Simulation summary

1. LaZr3 in P4/mmm: HSE06 density of states within about 0.2 eV of the Fermi energy 0.946 states/eV per atom, mean Fermi speed 3.239 10⁵ m/s
2. Ti4PAsBiSb in P2/m, +3% isotropic strain within the (001) plane: HSE06 density of states within about 0.2 eV of the Fermi energy 0.397 states/eV per atom, strain-induced change in total energy 18.20 meV atom⁻¹, average in-plane stress (tensile positive) 5.034 GPa
3. Ta2WMoC2 in Pm: HSE06 density of states within about 0.2 eV of the Fermi energy 0.360 states/eV per atom
4. Ta2Nb7 in C2/m, -2% isotropic strain within the (100) plane: HSE06 density of states within about 0.2 eV of the Fermi energy 1.159 states/eV per atom, strain-induced change in total energy 7.862 meV atom⁻¹, average in-plane stress (tensile positive) -3.164 GPa
5. TiCoCuGa in F-43m, at 4 GPa: PBEsol density of states within about 0.2 eV of the Fermi energy 0.892 states/eV per atom, mean Fermi speed 2.435 10⁵ m/s
6. B20 PtAl in P213: optB86b-vdW density of states within about 0.2 eV of the Fermi energy 0.218 states/eV per atom
7. YPdZnGa2 in I-4m2: LDA density of states within about 0.2 eV of the Fermi energy 0.533 states/eV per atom
8. Lu2RuNi3 in R-3m: TM density of states within about 0.2 eV of the Fermi energy 0.966 states/eV per atom
9. Ga2GeS in R-3m, fixed Sc2GeS cell: HSE06 density of states within about 0.2 eV of the Fermi energy 0.382 states/eV per atom, mean Fermi speed 8.609 10⁵ m/s
10. NbIrCo in P63/mmc: HSE06 density of states within about 0.2 eV of the Fermi energy 0.520 states/eV per atom
11. TaRuCo in P63/mmc, at 6 GPa: LDA density of states within about 0.2 eV of the Fermi energy 0.651 states/eV per atom
12. W2Cr3Si in Amm2: r2SCAN+rVV10 density of states within about 0.2 eV of the Fermi energy 0.614 states/eV per atom
13. inverse Heusler Fe2CoSi, +1.5% isotropic strain within the (001) plane: PBEsol density of states within about 0.2 eV of the Fermi energy 0.410 states/eV per atom, mean Fermi speed 4.048 10⁵ m/s, spin polarization near the Fermi level 41.04 %, maximum atom-resolved spin moment 2.635 μB, strain-induced change in total energy 3.688 meV atom⁻¹, average in-plane stress (tensile positive) 3.745 GPa
14. TiCu2Al in Fm-3m, -0.8% isotropic strain within the (001) plane: HISS density of states within about 0.2 eV of the Fermi energy 0.312 states/eV per atom, mean Fermi speed 6.909 10⁵ m/s, strain-induced change in total energy 0.839 meV atom⁻¹, average in-plane stress (tensile positive) -1.124 GPa
15. W2CuNi in P4/mmm: PBEsol density of states within about 0.2 eV of the Fermi energy 0.992 states/eV per atom, mean Fermi speed 3.383 10⁵ m/s, isotropic shear modulus μ (Hill approximation) 80.00 GPa, Hill-averaged Young's modulus 218.0 GPa, C11 312.8 GPa, C12 263.8 GPa
16. V5Mo in P-3m1, -1.2% isotropic strain within the (0001) plane: r²SCAN density of states within about 0.2 eV of the Fermi energy 1.398 states/eV per atom, strain-induced change in total energy 1.952 meV atom⁻¹, average in-plane stress (tensile positive) -1.755 GPa